First-principles data

- V2WI12 (C2/m): DFT (r2SCAN) Curie temperature 31 K, mean field temperature 94 K, Curie Weiss temperature 94 K, magnon bandwidth 55 meV, spin wave stiffness 15 meV Å², exchange stiffness 0.04 pJ/m
- Ag3PdF8 (C222): DFT (r2SCAN) Curie temperature 22 K, mean field temperature 31 K, Curie Weiss temperature 31 K, magnon bandwidth 24 meV
- Ba3Lu2OsO9 (P-3m1): DFT (r2SCAN) Curie temperature 83 K, mean field temperature 155 K, Curie Weiss temperature 155 K
- MnHfV2O6 (P1): DFT (r2SCAN) Curie temperature 167 K, mean field temperature 236 K, Curie Weiss temperature -136 K, magnon bandwidth 101 meV, spin wave stiffness 634 meV Å², exchange stiffness 2.3 pJ/m
- Ti3Ta3Sn2 (Pmm2): DFT (r2SCAN) Curie temperature 218 K, mean field temperature 364 K, Curie Weiss temperature 362 K
- La3Mg4Ge4 (Immm): DFT (r2SCAN) Curie temperature 27 K, mean field temperature 29 K, Curie Weiss temperature 29 K, magnon bandwidth 65 meV
- Ti4Ta2In (C2/m): DFT (r2SCAN) Curie temperature 300 K, mean field temperature 569 K, Curie Weiss temperature 568 K
- Mn5Si3-type pentavanadium trisilicide: DFT (r2SCAN) Curie temperature 112 K, Curie Weiss temperature 2.3 K, spin wave stiffness 499 meV Å², exchange stiffness 3.7 pJ/m
- Ba3NiIr2O9 (P63/mmc): DFT (r2SCAN) Curie temperature 166 K, spin wave stiffness 103 meV Å², exchange stiffness 1.2 pJ/m
- NiTi2Te4 (C2/m): DFT (r2SCAN) Curie temperature 127 K
- Cr2ZrSbO8 (Cmmm): DFT (r2SCAN) Curie temperature 241 K, mean field temperature 383 K, Curie Weiss temperature 383 K, magnon bandwidth 139 meV, spin wave stiffness 193 meV Å², exchange stiffness 2.9 pJ/m
- V2MnRu (Fm-3m): DFT (r2SCAN) Curie temperature 1610 K, mean field temperature 1910 K, Curie Weiss temperature -2590 K, magnon bandwidth 903 meV
- Y2NiRu (Fm-3m): DFT (r2SCAN) Curie temperature 168 K, mean field temperature 207 K, Curie Weiss temperature 206 K, magnon bandwidth 641 meV
- Cs2KZnF6 (Fm-3m): DFT (r2SCAN) Curie temperature 46 K, mean field temperature 55 K, Curie Weiss temperature 55 K, magnon bandwidth 53 meV, spin wave stiffness 345 meV Å², exchange stiffness 0.76 pJ/m
- KEuVO4 (Cmcm): r2SCAN+U Curie temperature 4.4 K, mean field temperature 5.7 K, Curie Weiss temperature 5.7 K, magnon bandwidth 0.66 meV, spin wave stiffness 2.0 meV Å², exchange stiffness 0.05 pJ/m
- CrTeSe (P21/m): DFT (r2SCAN) Curie temperature 306 K, mean field temperature 485 K, Curie Weiss temperature 485 K, spin wave stiffness 165 meV Å², exchange stiffness 2.4 pJ/m
- VOSe (P3m1): DFT (r2SCAN) Curie temperature 389 K
- Zr6FeGe2 (P-62m): DFT (r2SCAN) Curie temperature 148 K, mean field temperature 287 K, Curie Weiss temperature 287 K, magnon bandwidth 112 meV
- Nb3CrMn2 (P4/mmm): DFT (r2SCAN) Curie temperature 337 K, magnon bandwidth 597 meV
- Ti5Ga3 (P63/mcm): DFT (r2SCAN) Curie temperature 61 K, spin wave stiffness 146 meV Å², exchange stiffness 0.80 pJ/m
- Ti4Ni3Pd (R-3m): DFT (r2SCAN) Curie temperature 98 K, magnon bandwidth 326 meV
- EuLuAgTe3 (Cmcm): r2SCAN+U Curie temperature 2.4 K, mean field temperature 3.6 K, Curie Weiss temperature 3.6 K, magnon bandwidth 0.41 meV
- NiRhIr (C2/m): DFT (r2SCAN) Curie temperature 124 K, mean field temperature 177 K, Curie Weiss temperature 160 K
- Zr4TiFe5 (P4/mmm): DFT (r2SCAN) Curie temperature 859 K, mean field temperature 1280 K, Curie Weiss temperature 1130 K, magnon bandwidth 575 meV
- Sr2CaBiO6 (C2/m): DFT (r2SCAN) Curie temperature 108 K, spin wave stiffness 658 meV Å², exchange stiffness 1.7 pJ/m
- EuNi4B (P6/mmm): r2SCAN+U Curie temperature 70 K, mean field temperature 105 K, Curie Weiss temperature 105 K, magnon bandwidth 12 meV
- Na2BaGdF8 (I-4m2): DFT (r2SCAN) Curie temperature 75 K, mean field temperature 87 K, Curie Weiss temperature 87 K, magnon bandwidth 11 meV
- HfTiMn2 (P4/mmm): DFT (r2SCAN) Curie temperature 1020 K, mean field temperature 1260 K, Curie Weiss temperature 1260 K, magnon bandwidth 619 meV, spin wave stiffness 1140 meV Å², exchange stiffness 25 pJ/m
- Sr3CaFe4O12 (P4/mmm): DFT (r2SCAN) Curie temperature 485 K, mean field temperature 882 K, Curie Weiss temperature 882 K, magnon bandwidth 271 meV
- YFeGa (C2/m): DFT (r2SCAN) Curie temperature 361 K, mean field temperature 658 K, Curie Weiss temperature 658 K, spin wave stiffness 289 meV Å², exchange stiffness 3.6 pJ/m
- LaYIn (P63/mmc): DFT (r2SCAN) Curie temperature 151 K, mean field temperature 265 K, Curie Weiss temperature 255 K, magnon bandwidth 521 meV
- Sc2Zr (R32): DFT (r2SCAN) Curie temperature 78 K, mean field temperature 96 K, Curie Weiss temperature 44 K